Pt (Fm-3m), C interstitial defect (C_i), P_CH4 = P_H2 = 1 bar, solid solution only, compounds not considered by r2SCAN meta-GGA (remark: this method missed its lab check on heats of solution; run without spin, though r2SCAN would give the crystal moments) -> log₁₀ solubility of C (C/host atomic ratio) at 100 °C -29.3, log₁₀ solubility of C (C/host atomic ratio) at 400 °C -13.9, log₁₀ solubility of C (C/host atomic ratio) at 800 °C -6.5
rutile SnO2, N-for-O substitution (NO), uncharged, spin moment 1 μB per defect, 1e20 defects per cm³, 300 K, single-mode relaxation time approximation by PBEsol (partly with r²SCAN force constants) + T-matrix and Boltzmann transport (remark: the same calculation in r2SCAN missed its lab check; leaves out scattering by the defect's spin or reorientation) -> phonon frequency at 50% thermal conductivity accumulation 2.9 THz, phonon mean free path (MFP) at which cumulative κ reaches 50% of the total 65 nm
bixbyite In2O3, Ir-for-In substitution (IrIn), lattice site of multiplicity 8 and Wyckoff letter a, bonded to 6 O, bond lengths averaging 2.18 Å by HSE06 hybrid DFT (remark: a lower state may be missing; spin-orbit coupling matters here, and is left out; less sure for a partly filled d or f shell; the host's gap may be too narrow) -> (3+/2+) triple donor level above the valence band 0.30 eV, (3+/2+) triple donor level below the conduction band 2.30 eV, (2+/+) double donor level above the valence band 1.13 eV, (2+/+) double donor level below the conduction band 1.48 eV, (+/0) donor level above the valence band 2.13 eV, donor ionization energy (+/0) 0.47 eV
amorphous indium zinc oxide with an atomic In:Zn ratio of 2:1, In atom (neighbours O at 2.13, 2.17, 2.18 and 2.18 Å; nearest metal Zn at 3.11 Å; 2.03 Å from the defect) with the most spin in its sphere at an O vacancy holding one H (charge 0; as H on metal; the missing O was bonded to 2 In and 1 Zn; nearest metals In at 2.0 Å, In at 2.0 Å, Zn at 3.0 Å, Zn at 3.3 Å and In at 3.7 Å) by HSE06 on r²SCAN geometries (remark: not checked against measurements; a learned potential made the glass; it may ionize in a larger cell; this method's Ga and In couplings were 30 to 70% too small in two measured radicals; the isotropic part lacks core polarization; this form is never the stable one in HSE06) -> isotropic hyperfine parameter a for In-115 4685 MHz, ¹¹⁵In hyperfine coupling tensor principal component (smallest in magnitude) 4590 MHz, ¹¹⁵In hyperfine coupling tensor principal component (intermediate in magnitude) 4596 MHz, principal value of A(¹¹⁵In) with the largest magnitude 4868 MHz
CHCHCO on the (211) surface of rhodium by r²SCAN+rVV10//rev-vdW-DF2 (remark: the same calculation in rev-vdW-DF2 missed its lab check; the slab's lower magnetic state isn't used) -> formation energy E_f with respect to gaseous CH4, H2O and H2 3.19 eV
α-quartz SiO2 (P3221), Al on Si's site next to interstitial F, charge +1, spin 1/2, about C1 symmetry, nucleus: O with 2 Si at 1.59 to 1.63 Å, 2.62 Å from the atom with the most spin by HSE06 hybrid DFT (remark: a lower, rearranged state exists; HSE06, which gave the structure, may spread the hole too far) -> a_iso(¹⁷O) -0.63 MHz, ¹⁷O anisotropic HFCC A_aniso (A∥ = A_iso + 2A_aniso) -3.90 MHz, e²qQ/h for ¹⁷O -5.21 MHz, nuclear quadrupole coupling asymmetry η 0.13, spin density integrated over the atom's Voronoi cell 0.020 electrons, site-projected net spin of p character (PAW sphere) 0.019 electrons
third transition state in the aqueous cleavage of the Si-N bond of Si(NHSiH3)2(OH)-NHSiH3 (a cluster model of silicon nitride) by water (helped by F⁻), 3 further explicit waters, etchant at 1 mol/L, associative path; at this point: Si-N breaks by ωB97M-V/SMD//B3LYP-D4 -> WBI(Si–N_leaving) 0.21, central Si atomic charge (IAO) 1.78 e, IAO charge on the leaving N -0.98 e
hydroxylated (-111) surface of monoclinic ZrO2 with 4.5 bridging OH groups per nm², C atom (in C4H9S; bonded to 2 H and 2 C; one of 2 alike) of reacted BuSH (split into C4H9S (on Zr) and H (on O)), areal coverage of 0.75 per square nanometer by r²SCAN+rVV10 (remark: other products may be lower) -> C–H bond length 1.10 Å, C–C bond length 1.52 Å, height above the topmost non-hydrogen atom of the adsorbate-free surface 2.0 Å
Nb5N6 (P63/mcm), cell and coordinates from the r²SCAN meta-GGA by DFT (PBEsol) -> resistivity–mean free path product for transport along a, constant-λ approximation 20.5 ×10⁻¹⁶ Ω m², c-axis ρ₀λ figure of merit in the constant-mean-free-path approximation 14.6 ×10⁻¹⁶ Ω m², ρ0λ from the directionally averaged conductivity in the constant-mean-free-path approximation 18.1 ×10⁻¹⁶ Ω m²
zinc blende Ge0.5Si0.5, K-for-Ge substitution (KGe) by DD-RSH-CAM (remark: this charge state isn't settled) -> nearest-neighbor K-Si distance (charge state -2) 2.77 Å, distance of the K atom from the lattice site, charge -2 1.38 Å
RuTi (Pm-3m), Cu-for-Ti substitution (CuTi) by RPBE on r²SCAN geometries (remark: not checked against measurements; may not be converged with the cell's size) -> E_sol(Cu), μ_Cu = E_bulk(Cu), μ_Ti = E_bulk(Ti) 1.72 eV
polar orthorhombic ZrO2 (space group 29) with a cation-site Ce fraction of 3.12%, zero pressure, one Zr31CeO64 SQS by DFT (PBEsol) (remark: not checked against measurements) -> average ion-clamped dielectric constant ε∞ 5.60
SF2 + O⁻ channel of DEA to gaseous SOF2 by B2GP-PLYP-D3(BJ)//ωB97X-D3(BJ) (remark: not checked against measurements) -> thermodynamic threshold energy at 0 K 4.08 eV
BN (F-43m), interstitial Na, charge +1, no free-carrier scattering, 1e20 defects/cm³ by r²SCAN + T-matrix and Boltzmann transport (remark: this method missed its lab check on dopants that give free carriers; the defect's scattering is probably a little low) -> mean phonon scattering rate at 3 THz due solely to defect-induced IFC changes 0.66 ns⁻¹, mean phonon scattering rate at 4 THz due solely to defect-induced IFC changes 2.2 ns⁻¹, mean phonon scattering rate at 6 THz due solely to defect-induced IFC changes 14 ns⁻¹, mean phonon scattering rate at 8 THz due solely to defect-induced IFC changes 52 ns⁻¹, mean phonon scattering rate at 12 THz due solely to defect-induced IFC changes 240 ns⁻¹, mean phonon scattering rate at 16 THz due solely to defect-induced IFC changes 200 ns⁻¹
Al vacancy on Al/Y-terminated C15 Al2Y(110), ideal surface with the energetically preferred termination by DFT (PBEsol) (remark: not checked against measurements; its lowest form is Y vacancy plus Y on Al's site; this ideal face wouldn't be stable in equilibrium) -> 300 °C effective formation energy referred to the bulk crystal at stoichiometry 0.67 eV
amorphous InGaZnO4 quenched at 3 K/ps, O atom (bonded to 1 Ga and 2 Zn; 3.08 Å from the defect) at an O vacancy (charge 0; the missing O was bonded to 1 In, 1 Ga and 2 Zn; nearest metals Ga at 1.7 Å, Zn at 1.7 Å, In at 2.6 Å, Zn at 2.8 Å and Ga at 3.7 Å) by r2SCAN meta-GGA (remark: not checked against measurements; a learned potential made the glass; with the core hole its sign may differ) -> initial-state oxygen 1s core-electron binding energy minus its mean value in the film without defects -0.19 eV, initial-state oxygen 1s core-electron binding energy minus that of the same atom without the defect 0.25 eV
gas-phase ligand-exchange reaction SiH2I2 + Al(C2H5)3 → SiHI2CH2CH3 + AlH(C2H5)2 by ωB97M-V//ωB97X-D3(BJ) (remark: not checked against measurements) -> ΔrH(298 K) -24.7 kJ mol⁻¹, ΔG of reaction at 100 °C and 1 bar -26.6 kJ mol⁻¹, ΔG of reaction at 200 °C and 1 bar -27.5 kJ mol⁻¹, ΔG of reaction at 300 °C and 1 bar -28.4 kJ mol⁻¹, ΔG of reaction at 400 °C and 1 bar -29.4 kJ mol⁻¹
the gas-phase protolysis TiI4 + N2H4 → Ti(NH2NH)I3 + HI by ωB97X-D3(BJ) -> entropy of the singlet transition state for step 2 of 2 relative to the separated reactants at 298 K and 1 bar -153.3 J/(mol K), vibrational zero-point term in H(TS) − H(separated reactants) for elementary step 2 of 2 along the singlet route -11.0 kJ mol⁻¹
adsorbate-free Mo (110) facet, surface Mo atom (bonded to 10 Mo, and to 2 C and N of the adsorbate; level with the adsorbate-free surface's top heavy atom) beside intact adsorbed imidazole, areal coverage of 0.89 per square nanometer by r²SCAN on r²SCAN+rVV10 geometries -> initial-state Bader charge of Mo (no core hole) 0.38 e, q_Bader(Mo) with the core hole (hole charge included) -0.08 e
non-crystalline SiO2 on top of a single MoS2 monolayer, O dangling bond (backed by one Si) (charge -1; 0.7 Å into the amorphous SiO2 from the interface; nearest its centre are O at 0.0 Å, Si at 1.5 Å and O at 2.7 Å) in a stack by PBEsol on HSE06+D3(BJ) geometries (remark: atoms' shifts narrowly missed their lab check; one small model of the interface) -> initial-state S 2p binding energy shift due to the defect, for a single atom 3.6 Å from the defect centre -0.39 eV, initial-state Mo 3d binding energy shift due to the defect, for a single atom 3.9 Å from the defect centre -0.45 eV, initial-state Si 2p binding energy shift due to the defect, for a single atom 4.0 Å from the defect centre -0.76 eV, initial-state Si 2p binding energy shift due to the defect, for a single atom 4.1 Å from the defect centre -0.73 eV, initial-state O 1s binding energy shift due to the defect, for a single atom 4.1 Å from the defect centre -0.53 eV, initial-state Si 2p binding energy shift due to the defect, for a single atom 4.2 Å from the defect centre -0.76 eV
polar Pca21 ZrO2 containing 6.25 Sr atoms per 100 cation sites and 3.12 compensating vacancies per 100 O sites (dopants successively filling adjacent cation sheets normal to [001]), Zr30Sr2O62 supercell, zero stress by DFT (PBEsol) (remark: not checked against measurements) -> cell parameter a 5.259 Å, lattice constant b 5.076 Å, lattice constant c 5.121 Å
hcp Ru(0001) / 7.1 O atoms per nm² / fcc Rh(111) junction, listed bottom to top, strain ≤ 0.3%, close-packed rows parallel by r2SCAN meta-GGA (remark: an idealized interface) -> Q_Bader/A of the O -5.9 e/nm²
Ca-doped polar orthorhombic HfO2 (Pca2₁) with Ca on 3.12% of cation sites and charge-compensating vacancies on 1.56% of O sites, (111) thin film under +3% epitaxial strain, equal biaxial, one Hf31CaO63 SQS supercell, single-domain, Cartesian 1 along the longest lattice vector of the polar cell, 3 along +P with fluorite as the zero of polarization by r2SCAN meta-GGA (remark: not checked against measurements) -> stiffness tensor element c44 70 GPa, stiffness tensor element c55 25 GPa, stiffness tensor element c66 82 GPa
T-phase (P42/nmc) Hf0.5Zr0.5O2 (001) film with 6 layers of metal ions and vacuum on both sides, 3.6 × 3.6 × 5.2 Å cell setting, Hf/Zr ordered in alternate layers, 1 O removed per 26 Å² of each surface and 2 F added per atom removed by r²SCAN+rVV10 (remark: not checked against measurements) -> ΔE_bulk of the parent phase relative to the m-phase (P21/c) 94.5 meV per cation
a parallel bilayer of WS2 in AbA BcB stacking, under a vertical pressure of 2 GPa, sites lettered from the bottom, anions in capitals by rev-vdW-DF2 (remark: not checked against measurements) -> Ev vs. top-surface vacuum level -5.457 eV, conduction band edge with respect to the vacuum level above the slab -4.181 eV
a 6-atom W cluster on TiN(111), with a full layer of NH in the places of the next N, lowest form found, unreacted with the surface by r²SCAN+rVV10 (remark: this method missed its lab check; a larger cell may hold a lower, longer shape; rests on an intact structure that is metastable against reacting with the surface; an idealized termination) -> Eb/n relative to isolated adatoms (positive = attractive) 1.22 eV, E_(N−1) + E1 − EN (adsorbed clusters and isolated adatom) 2.15 eV, ΔE per atom relative to bulk metal 3.03 eV, cohesive energy per atom of the adsorbed cluster, including its bonding to the surface, vs. free atoms (positive = bound) 5.33 eV, E_frag (4 + 2 atoms, fragments adsorbed) 1.80 eV, E_frag (3 + 3 atoms, fragments adsorbed) 3.03 eV
SiMe2(OMe)2 adsorbed on bare Cu(111), 1.14 intact molecules per nm² by r²SCAN+rVV10 (remark: this method missed its lab check) -> ΔE_ads (negative means binding) -0.83 eV
diamond cubic Si, N–Ge defect pair (NSi–GeSi), charge 0, spin 1/2, about C3v symmetry, nucleus: Si with 3 Si at 2.34 to 2.35 Å and 1 Ge at 2.37 Å, 2.37 Å from the atom with the most spin, mean of 3 alike by PBEsol on HSE06 geometries (remark: sensitive to the k-mesh; the isotropic part lacks core polarization) -> ²⁹Si a_iso 4.17 MHz, anisotropic ²⁹Si hyperfine constant b (A∥ = a + 2b) -2.37 MHz
interstitial H near the interface of Hf0.5Zr0.5O2/SiO2 on Si(001), 1.4 Å into the amorphous Hf0.5Zr0.5O2 from interface 3, the second interface of SiO2 with Hf0.5Zr0.5O2, bonded to 1 O at charge +1, bonded to 2 Hf + 1 Zr at charge -1 by HISS (remark: one site in one model; shallow levels aren't counted; includes a wider rearrangement of the stack; its depth differs with its charge) -> equilibrium charge state at EF = E_VBM of Si 1 e, thermodynamically stable charge state for EF at the Si CBM -1 e
amorphous multicomponent oxide with In, Ga and Zn cations in a mole ratio of 1:1:4, Ga atom (with a share of the trapped electrons; neighbours O at 1.84, 1.92 and 1.95 Å; nearest metal Zn at 2.35 Å; 2.82 Å from the defect) at interstitial H (charge -1; as a hydroxyl; nearest metals Zn at 2.3 Å, In at 2.6 Å, Ga at 2.7 Å, In at 2.8 Å and Ga at 2.8 Å) by r2SCAN meta-GGA (remark: such values missed their lab check; a learned potential made the glass; it may ionize in a larger cell; metals trap two of the electrons, and in HSE06 such forms are almost never as stable as charge +1) -> ⁷¹Ga quadrupolar coupling constant C_Q -23.9 MHz, asymmetry parameter of the nuclear quadrupole interaction 0.39
an isolated pair of neutral In and Ir atoms, lowest electronic state found, head-on collision, by centre-of-mass energy by scalar-relativistic CCSD(T) (remark: not checked against measurements) -> classical turning point at 300 eV 0.996 Å
wurtzite AlN with 16.7% In on the cation sublattice, (0001) layer biaxially strained by -3%, one Al40In8N48 quasirandom cell, no configurational averaging by r2SCAN meta-GGA (remark: not checked against measurements) -> static dielectric constant perpendicular to c at fixed strain 7.97, static dielectric constant along c at fixed strain 9.32